Task: estimate the r²SCAN+rVV10 result for GaSbTe2 (space group R-3m, #166).
Answer: bulk modulus 41 GPa

Task: estimate the r²SCAN result for Ti3VN (space group P2/m, #10).
Answer: average surface energy of the equilibrium crystal shape 2.10 J m⁻², fraction of the Wulff shape covered by the predominant {hkl} family 22 %, Wulff shape flatness 1.02, elongation of the equilibrium crystal shape 1.01, sphericity of the equilibrium crystal shape 0.93 and formation energy of a 5-nanometer particle -0.573 eV per atom

Q: What does a fit to the RPA's screening (on r²SCAN's bands) give for ZnGaSbTe (space group R3m)?
A: The inverse screening radius is 1.16 Å⁻¹.

Task: estimate the r²SCAN result for In2Si2O7 (space group C2/m, #12).
Answer: bulk modulus 171 GPa

Task: estimate the r²SCANh result for Mg2CdZn2Se5 (space group Imm2).
Answer: mean atomic volume 25.2 Å³ per atom

Task: estimate the r²SCAN result for 4Hb-TaS2 (space group P63/mmc, #194).
Answer: modulus of elasticity in shear 26 GPa and modulus of elasticity 64 GPa

Task: estimate the r²SCAN result for FeAl8Si7O28 (space group P1, #1) (remark: the magnetic order is undecided).
Answer: largest local moment 2.93 Bohr magnetons, saturation magnetic polarisation J_s 0.10 T and energy change from FM to the most stable non-FM ordering 0.0 meV per magnetic atom

Task: estimate the r²SCAN result for Ca2MgIn8 (space group P4/mmm).
Answer: modulus of elasticity in shear 16 GPa and modulus of elasticity 43 GPa